Calculated properties

Compound	Symmetry	System	Theory	Remark	Result
Ti3Mo	No. 71	-	rMS-RPBEl	-	electronic density of states near the Fermi level (within about 0.2 eV) 1.236 states/eV per atom; mean carrier speed at the Fermi energy 2.738 10⁵ m/s
Ba2CuAu	No. 194	under uniaxial strain of +1.5% in the [1-100] direction	DFT-LDA	-	electronic density of states near the Fermi level (within about 0.2 eV) 0.647 states/eV per atom; strain energy per atom 0.883 meV/atom; σ_uniaxial (tensile > 0) 0.580 GPa
As5P3	P3m1	+2% uniaxial strain along [11-20]	rev-vdW-DF2	-	electronic density of states near the Fermi level (within about 0.2 eV) 0.155 states/eV per atom
ZrTe2	No. 166	under uniaxial strain of +2.4% in the [11-20] direction	rVV10	-	electronic density of states near the Fermi level (within about 0.2 eV) 0.282 states/eV per atom; mean carrier speed at the Fermi energy 4.347 10⁵ m/s; strain energy per atom 3.086 meV/atom; σ_uniaxial (tensile > 0) 1.333 GPa
Pd3S2	No. 155	-	TM	-	electronic density of states near the Fermi level (within about 0.2 eV) 0.362 states/eV per atom
L12 ZnPt3	Pm-3m	-	DFT-LDA	doubtful	electronic density of states near the Fermi level (within about 0.2 eV) 0.879 states/eV per atom; mean carrier speed at the Fermi energy 4.147 10⁵ m/s
Ca2ZnSi	No. 38	-	r2SCAN meta-GGA	-	electronic density of states near the Fermi level (within about 0.2 eV) 0.441 states/eV per atom; mean carrier speed at the Fermi energy 3.932 10⁵ m/s; ħω_p (directional average) 2.781 eV; direction-averaged ρλ 29.01 10⁻¹⁶ Ω m²
TiSn2Se6	C2/m	-	DFT (PBEsol)	-	electronic density of states near the Fermi level (within about 0.2 eV) 0.273 states/eV per atom
Ca2La4Sn2PN	No. 139	-	WC	-	electronic density of states near the Fermi level (within about 0.2 eV) 0.549 states/eV per atom
Zr2B	R3m	-	DFT (PBEsol)	-	electronic density of states near the Fermi level (within about 0.2 eV) 0.805 states/eV per atom
Al4N3Sb	No. 25	at the lattice parameters of Al4N3As	SCAN	-	electronic density of states near the Fermi level (within about 0.2 eV) 0.108 states/eV per atom
TiAg2	No. 139	-	HSE06 hybrid DFT	-	electronic density of states near the Fermi level (within about 0.2 eV) 0.339 states/eV per atom; spin polarisation of the electronic states near the Fermi level 28.53 %; largest atomic spin magnetic moment 0.765 Bohr magnetons